DFT results

At the DSH level, Mg3PBr3 (Pm-3m) shows a calculated minimum direct band gap of 3.026 eV.

According to rVV10, trigonal F₂O₆P₂Te (P3̄, #147) (+1% biaxial strain in the (0001) plane, other dimensions held) has a calculated minimum direct band gap of 3.554 eV.

According to PBEsol+D3(BJ), Mg3ZnO4 (Imm2) (at 12 GPa) has a calculated minimum direct band gap of 2.968 eV.

At the GW (G0W0 from HSE06) level, NaTlIn2Cl4 (P2/m) shows a calculated minimum direct band gap of 2.930 eV.

According to r2SCAN0, CaZnP (C2/m) has a calculated minimum direct band gap of 2.080 eV.

According to DFT (r2SCAN), trigonal Ba₅O₁₅Ta₄ (P3̄m1, #164) (+3% biaxial strain in the (0001) plane, other dimensions held) has a calculated minimum direct band gap of 3.539 eV.

At the hybrid DFT (HSE06) level, tetragonal Cd₂HgSTe₂ (I4̄m2, #119) shows a calculated minimum direct band gap of 0.785 eV.

According to HSE06@PBE, rock-salt BrNa (at 6 GPa) has a calculated minimum direct band gap of 6.016 eV. As measured, BrNa (rock-salt, Fm-3m) at ambient pressure has a band gap of 7.5 eV (approximate).

According to hybrid DFT (HSE06), orthorhombic AlN₄Sc₂Y (Cmmm, #65) (+3.6% biaxial strain in the (010) plane, other dimensions held) has a calculated minimum direct band gap of 1.365 eV.

According to HSE06+D3(BJ), cubic CTe₂ (Pa3̄, #205) (at 6 GPa) has a calculated minimum direct band gap of 0.650 eV.

According to HISS+SOC, tetragonal Ca₂CsRbSb₂ (P4mm, #99) (on the lattice of CsRbCa2Bi2) has a calculated minimum direct band gap of 2.151 eV.

At the DFT (PBEsol) level, monoclinic GeSi₂Sn (Cc, #9) shows a calculated minimum direct band gap of 0.469 eV.

At the GLLB-SC level, triclinic S₃Se₅ (P1, #1) (at 2 GPa) shows a calculated minimum direct band gap of 2.493 eV.

According to CAM-B3LYP, rhombohedral BaIO₆RbSr (R3, #146) has a calculated minimum direct band gap of 7.031 eV.

According to M11, NbFeSb (F-43m) (-2% biaxial strain in the (001) plane) has a calculated minimum direct band gap of 6.983 eV.

According to DD-RSH-CAM, tetragonal BF₄In (I4̄2m, #121) has a calculated minimum direct band gap of 7.751 eV.